DFT results

* amorphous Al2O3 on amorphous SiO2, O vacancy with added H (charge +1; 1.1 Å into the amorphous Al2O3 from the interface; nearest its centre are H at 0.0 Å, Al at 1.7 Å and Al at 1.9 Å) in a stack: PBEsol on HSE06 geometries (remark: atoms' shifts narrowly missed their lab check; one small model of the interface) initial-state ΔBE(O 1s) due to the defect (single atom, lower ΔBE of 2 site types 3.1 Å from defect center) 0.61 eV, initial-state ΔBE(O 1s) due to the defect (single atom, higher ΔBE of 2 site types 3.1 Å from defect center) 0.70 eV, defect-induced Si 2p core-level binding-energy shift without final-state effects, for an individual atom 3.2 Å from the defect centre 0.61 eV
* reconstructed C54 TiSi2(001) slab with 5.1 F per nm² adsorbed, 1.57 nm^2 surface supercell: r2SCAN+rVV10 (remark: a rebuilt layer, which a real surface needn't reach; from a provisional projection) average ICOHP of intact back bonds to Si and Ti before modification, for surface Ti that bonds to 1 added F -1.90 eV, average ICOHP per intact back bond to Si or Ti on the modified surface, for surface Ti coordinated by 1 added F -1.41 eV
* ScBr3···SiCl3 pre-reaction complex for gas-phase abstraction leading to ScBr2 + SiBrCl3, in the doublet electronic state: ωB97X-D3(BJ) entropy relative to the separated reactants at 298 K and 1 bar -155.4 J/(mol K), additional inter-reactant Sc–Cl bond distance 2.56 angstrom, MBO of the extra Sc–Cl bond between the two reactants 0.44, q_Hirshfeld (first reactant fragment) -0.21 e, net spin population on the first reactant fragment 0.12
* amorphous In-Ga-Zn oxide (In:Ga:Zn = 3:1:2), O atom (of a hydroxyl; neighbours Ga at 1.90 Å (which has 4 O), Zn at 2.20 Å (4 O), In at 2.34 Å (6 O); H at 0.979 Å; 0.98 Å from the defect) at two interstitial H from a split H2 (charge 0; as one H on metal and a hydroxyl; the metals nearest to either H are Zn at 1.6 Å, Zn at 1.9 Å, Ga at 2.3 Å, Zn at 2.5 Å and In at 2.7 Å): r²SCAN (remark: such values missed their lab check; a learned potential made the glass; includes a lasting rearrangement of the glass) C_Q(¹⁷O) -5.77 MHz, electric-field-gradient (EFG) asymmetry η 0.33
* amorphous InGaZnO4, reaction In-O + H2 → In-H + H-O of one molecule with one In-O bond, at one 2.19 Å bond picked as typical, with the attacked In bonded to 6 O, and the leaving O to 4 In at angles of 108°, 112° and 139° to the bond: PBE0-D3(BJ) on r2SCAN+rVV10 geometries (remark: a learned potential made the glass) calculated Γ-point band gap of the cell before the molecule is introduced 3.42 eV, calculated supercell band gap at Γ with the unreacted molecule nearby 3.49 eV
* amorphous In-Zn-O with In:Zn = 5:1, O atom (bonded to 1 In and 2 Zn; 2.59 Å from the defect) at an O vacancy (charge +2; the missing O was bonded to 1 In and 2 Zn; nearest metals Zn at 2.0 Å, Zn at 2.1 Å, In at 2.3 Å, Zn at 3.2 Å and In at 3.6 Å): HSE06 on r2SCAN geometries (remark: such values missed their lab check; a learned potential made the glass; the sign means little, as η is near 1) C_Q(¹⁷O) 4.44 MHz
* GeSi3 in No. 115, point defect Mg_{Si}, chemically ordered alloy, 2g lattice site, coordination shell of 2 Si and 2 Ge with mean radius 2.38 Å, atoms exchanged with the pure elemental phases: r2SCAN with HSE06 band edges (remark: not checked against measurements) defect formation energy E^f for a mid-gap Fermi level 2.26 eV, most stable charge state with the Fermi level at midgap -1 e
* clean amorphous Al2O3 surface, etch step CHF3(g) → CF2 (near the surface, with no covalent bond to it) + F (on 1 Al) + H (on 1 O) (CHF3 breaking its C-F bond), supercell cross-section 1.11 nm²: r2SCAN+rVV10 (remark: not checked against measurements; one patch of a glass that a learned potential made; other bonds change too) activation barrier relative to the adsorbed reactants 0.57 eV, transition state energy E_TS referenced to the free reactants -0.08 eV, E_a,rev 0.24 eV
* aqueous [TiCl(OH)4]⁻ + e⁻ = [TiCl(OH)4]²⁻: ωB97M-V/SMD//B3LYP-D4 with no outer waters and a literature proton hydration energy (remark: this method missed its lab check; the method's mean absolute error on like measurements is 0.49 V) E° vs SHE -1.12 V
* zinc blende SiGe in No. 216, point defect Nb_{Si}, an ordered alloy, charge -1, spin 1, about Td symmetry, nucleus: Nb with 4 Ge at 2.53 Å, part of the defect and with the most spin: HSE06 (remark: transition-metal guests' couplings missed their lab check; the orbital term is left out, and may be large) axial part (A∥ − A_iso)/2 of the niobium-93 hyperfine tensor 0.00 MHz
* interstitial Ni in Si-rich a-SiN:H (13 at.% H), mean over the most stable site of each cell: PBEsol on r2SCAN geometries (remark: not checked against measurements; the glass is a bond-switching model; inside a band) E(2+/+) - E_VBM -0.16 eV
* TaN in No. 187, vacancy-mediated Li diffusion, at a Ta lattice site with a paired Ta vacancy, rich limits bounded by the pure elements or by spontaneously forming vacancies, no competing compounds included: optB86b-vdW on r2SCAN geometries (remark: the same calculation in r2SCAN missed its lab check; a structure wasn't relaxed in its final electronic state; diffusion in real samples may be far faster) Q with thermal equilibrium vacancies (Ta-rich limit) 5.81 eV, Q with thermal equilibrium vacancies (N-rich limit) 3.14 eV
* V_As near the HfO2/GaAs(001) interface (Ga-terminated GaAs), at 7.6 Å into GaAs off interface 1, the cation-terminated GaAs (001) upper face bordering HfO2, with bonds to 4 Ga: TASK (remark: one site in one model; the same calculation in HSE06 missed its lab check) spacing of the (q/q−1) and (q+1/q) charge transition levels, U_eff = ε(q/q−1) − ε(q+1/q), at q = +2 -0.54 eV, spacing of the (q/q−1) and (q+1/q) charge transition levels, U_eff = ε(q/q−1) − ε(q+1/q), at q = +1 1.30 eV, spacing of the (q/q−1) and (q+1/q) charge transition levels, U_eff = ε(q/q−1) − ε(q+1/q), at q = 0 -0.15 eV
* a bilayer of α-In2Se3-type Ga2Te3 (fourfold side down) on α-In2Se3-type Ga2Te3 (fourfold side up) in AcBbA BaAcB stacking, sites lettered from the bottom, anions in capitals: optB86b-vdW (remark: not checked against measurements; rough, as the gap is nearly or fully closed; a layer's own planes slip at some shifts, so it may keep its form only by symmetry; sensitive to the choice of valence shells) interlayer separation measured between the facing planes of atoms 3.435 angstrom
* cubic AlAs, point defect Va_{As}, total spin moment of 0 μB in the +1 charge state and 1 μB in the 0 charge state: HSE06 (remark: one charge is never the lowest (negative U)) generalized coordinate change ΔQ, charge states +1/0 5.00 amu^½ Å, largest atom displacement on changing charge state, +1/0 0.30 angstrom
* O vacancy in the interfacial region of orthorhombic HfO2(100) on amorphous Al2O3, interface 2, depth 0.1 Å into a-Al2O3, CN(Al) = 2, CN(Hf) = 2: r²SCAN (remark: one site in one model; the same calculation in HSE06 missed its lab check) spacing of the (q/q−1) and (q+1/q) charge transition levels, U_eff = ε(q/q−1) − ε(q+1/q), at q = 0 1.11 eV, spacing of the (q/q−1) and (q+1/q) charge transition levels, U_eff = ε(q/q−1) − ε(q+1/q), at q = -1 0.19 eV
* 4H-SiC:Tl (P63mc, [Tl] = 1.3×10²¹ cm⁻³, 2.78% of C sites), dopants: neutral and periodic, site: hexagonal, neighbors: 4 Si, lattice: undoped r2SCAN, site symmetry: 3m, SOC: off: TASK on r2SCAN geometries (remark: not checked against measurements; another form is close in energy, and other methods may prefer it) dopant scattering strength for holes 0.27 eV from the band edge at scattering vector 0.79 Å⁻¹, as rms matrix element times cell volume 86 eV Å³
* w-AlN, Li_{Al}–Y_{Al} pair, charge -1, spin 1/2, about Cs symmetry, nucleus: Y with 5 N at 2.15 to 2.70 Å, part of the defect, 2.16 Å from the atom with the most spin: HSE06 (remark: the isotropic part lacks core polarization) isotropic hyperfine constant a of yttrium-89 -8.37 MHz, anisotropic ⁸⁹Y hyperfine parameter b (A∥ = a + 2b) -5.78 MHz
* a-Hf2Si2O5N2, reaction Si-O + H2 → Si-H + H-O of one molecule with one Si-O bond, for cleavage of one 1.64 Å bond selected for a low saddle-point energy, between the attacked Si (bonded to 3 O, 1 N) and the leaving O (bonded to 1 Si, 2 Hf, at 90° and 138° to the bond): r2SCAN+rVV10 (remark: a learned potential made the glass; other bonds change too; the attacked bond doesn't fully break) zero-point energy correction to the transition-state energy relative to the free gas and the empty glass 0.07 eV, ZPE-corrected minus uncorrected reaction energy (both measured from the free gas and the empty glass) 0.23 eV
* cubic BAs in No. 216, point defect Mn_{B}, total spin moment of 3 μB in the +1 charge state and 4 μB in the 0 charge state: r2SCAN + one-dimensional multiphonon theory with HSE06 coupling (remark: may be a broken-symmetry spin state; such values missed their lab check badly, and real capture can be far faster) direct NMP hole capture cross section, 300 K, charge state 0 2.5e-14 cm²
* BAs:C (F-43m, [C] = 1.1×10²¹ cm⁻³, 3.12% of the As sublattice), without spin-orbit coupling, periodic arrangement of neutral dopant atoms, undoped bulk r2SCAN cell dimensions: TASK on r2SCAN geometries (remark: not checked against measurements) E_VBM − E_F (pristine host, rigid bands, equal hole concentration) 0.440 eV, DOS at the Fermi level in the rigid-band approximation (undoped host, same hole density) 4.2e+21 per eV per cm³
* β-Si3N4 in No. 176, Mg_{Si}–P_{Si} pair, energetically preferred configuration in each charge state: HSE06 (remark: not checked against measurements) E(0/-) - E_VBM 0.90 eV, rate of change with pressure of E_T − E_V for the (0/-1) level -1 meV/GPa, pressure coefficient of E_C − ε(0/-1) 15 meV/GPa
* wurtzite-phase ZnO(0001) layer between two molybdenum (110) contacts held at the same potential, 8 cation planes thick, bcc Mo strained to fit the film, single domain, planes counted from the interface that the polarization points away from: r2SCAN+rVV10 (remark: not checked against measurements; an interface reacted) electronic density of states D(E_F) in cation layer 7 0.013 per eV per cation, electronic density of states D(E_F) in cation layer 8 0.067 per eV per cation
* clean Mo(110), surface Mo atom (bonded to 10 Mo, and to Cl of the adsorbate; level with the adsorbate-free surface's top heavy atom; one of 9 alike) beside reacted GeCl4 (split into Ge (on Mo) and 4 × Cl (on Mo)), surface coverage 0.89 nm⁻²: r2SCAN on r2SCAN+rVV10 geometries (remark: other products may be lower) initial-state Bader charge of Mo (no core hole) 0.14 e, Bader charge of Mo with the core hole (hole charge included) -0.28 e, spread of the Mo 3d5/2 initial-state shifts across like atoms (highest minus lowest) 0.10 eV